Computed values

| Formula | Case | Method | Result |
|---|---|---|---|
| [Sb(C6H5O7)(OH)3]⁻ anion in water | octahedral, singlet, ligand bound by 1 alcohol O and 2 carboxyl O, protonated at carboxyl O; ligand, in any protonation state: citrate | ωB97M-V/SMD//B3LYP-D4 with no outer waters | E_HOMO -10.246 eV; LUMO energy (may be a diffuse state) 0.222 eV; continuum solvation energy -268.8 kJ mol⁻¹; dipole moment about the center of mass 11.62 D |
| [Fe(CN)2(H2O)4]+ in aqueous media | octahedral, doublet, ligand bound by 2 C; ligand, in any protonation state: cyanide | ωB97M-V/SMD//B3LYP-D4 with no outer waters | E_HOMO -11.189 eV; LUMO energy (may be a diffuse state) -1.128 eV; continuum solvation energy -441.6 kJ mol⁻¹; dipole moment about the center of mass 17.43 D |
| aqueous [Ag(C5H7O2)(OH)]⁻ | linear, singlet, ligand bound by 1 C; ligand, in any protonation state: acetylacetonate | ωB97M-V/SMD//B3LYP-D4 with no outer waters | E_HOMO -8.568 eV; LUMO energy (may be a diffuse state) 0.734 eV; continuum solvation energy -251.5 kJ mol⁻¹; dipole moment about the center of mass 4.04 D |
| [Pb(C2H3N3)2(H2O)3]²⁺ in aqueous solution | roughly square pyramidal, singlet, ligand bound by 2 ring N, protonated at ring N ×2; ligand, in any protonation state: 1,2,4-triazole | ωB97M-V/SMD//B3LYP-D4 with no outer waters | E_HOMO -10.519 eV; LUMO energy (may be a diffuse state) 0.585 eV; continuum solvation energy -753.5 kJ mol⁻¹; dipole moment about the center of mass 7.49 D |
| aqueous [Hg(NO3)2(H2O)4] | distorted octahedral, singlet, ligand bound by 2 O; ligand, in any protonation state: nitrate | ωB97M-V/SMD//B3LYP-D4 with no outer waters | E_HOMO -10.256 eV; LUMO energy (may be a diffuse state) -0.225 eV; continuum solvation energy -189.7 kJ mol⁻¹; dipole magnitude 17.62 D |
| [Ru(C6H5O7)(H2O)3]⁻ anion in water | octahedral, singlet, ligand bound by 1 alcohol OH and 2 carboxyl O, protonated at coordinated alcohol O; ligand, in any protonation state: citrate | ωB97M-V/SMD//B3LYP-D4 with no outer waters | E_HOMO -7.592 eV; LUMO energy (may be a diffuse state) 0.649 eV; continuum solvation energy -460.8 kJ mol⁻¹; dipole moment about the center of mass 25.60 D |